DFT results

formula & system & theory & remark & result \\
\hline
monoclinic HfO2 & nearest-neighbor In_Hf–Nb_Hf pair, charge -1, spin 1/2, about C1 symmetry, nucleus: Hf with 7 O at 2.05 to 2.25 Å, 3.4 Å from the atom with the most spin & HSE06 & hardly checked against measurements for such a metal; the isotropic part lacks core polarization & isotropic hyperfine coupling constant of ¹⁷⁷Hf 5.49 MHz; axial part (A∥ − A_iso)/2 of the ¹⁷⁷Hf hyperfine tensor 0.52 MHz \\
cubic BN (F-43m) with Be on 6.25% of the B sites (5.3×10²¹ cm⁻³) & periodic array of neutral dopants, at the undoped r2SCAN lattice, no spin-orbit coupling & HSE06 on r2SCAN geometries & this method missed its lab check & conductivity effective mass of the undoped host with the same number of holes in the rigid-band model 0.738 m0; unscreened ħω_p (undoped host, rigid bands, same hole concentration) 3.15 eV \\
bare (10-10) β-Si3N4 & surface Si atom (bonded to 3 N, and to Cl of the adsorbate; 0.4 Å above the adsorbate-free surface's top heavy atom) beside reacted SiMe3Cl (split into C3H9Si (on N) and Cl (on Si)), coverage 0.76 per nm² & r2SCAN on r2SCAN+rVV10 geometries & other products may be lower & Si Bader charge (ground state) 3.06 e; Bader charge on core-ionised Si, counting the hole's positive charge 2.92 e \\
amorphous indium gallium zinc oxide with an atomic ratio of In:Ga:Zn = 1:4:1 & O atom (neighbours Ga at 1.98 Å (which has 6 O), Ga at 1.99 Å (4 O), In at 2.12 Å (4 O), In at 2.20 Å (5 O); 2.56 Å from the defect) at an O vacancy holding one H (charge 0; as H on metal; the missing O was bonded to 1 In and 2 Ga; nearest metals Ga at 1.7 Å, Ga at 2.1 Å, In at 3.0 Å, Ga at 3.2 Å and Ga at 3.3 Å) & LAK on r2SCAN geometries & not checked against measurements; a learned potential made the glass; it may ionize in a larger cell; this form is never the stable one in HSE06 & oxygen-17 isotropic hyperfine coupling (HFC) -101 MHz; smallest-magnitude principal value of the ¹⁷O hyperfine tensor -89.0 MHz; principal value of A(¹⁷O) with the second-largest magnitude -89.0 MHz; principal ¹⁷O HFCC (largest in magnitude) -126 MHz \\